Simulation summary

[LAK on r2SCAN geometries] amorphous In-Zn-O with In:Zn = 2:1, O atom (bonded to 3 In and 1 Zn; 3.17 Å from the defect) at an O vacancy (charge 0; the missing O was bonded to 3 In and 1 Zn; nearest metals In at 1.6 Å, Zn at 1.8 Å, In at 2.0 Å, In at 2.9 Å and In at 3.7 Å) (remark: such values missed their lab check; a learned potential made the glass; includes a lasting rearrangement of the glass): ¹⁷O quadrupolar coupling constant C_Q = -2.09 MHz
[ωB97X-D3(BJ)] gas-phase ligand-exchange TS for WH2Cl4 + SiH4 → WH3Cl3 + SiH3Cl, singlet-state reaction: W-Cl distance (breaking bond) = 2.41 Å, Mayer bond order of the scissile tungsten–chlorine bond = 0.76, Si-H distance (breaking bond) = 1.65 Å, Mayer bond order of the scissile silicon–hydrogen bond = 0.39, interatomic distance R(W-H) of the incipient bond = 1.74 Å, Mayer bond order between the bond-forming W and H atoms = 0.50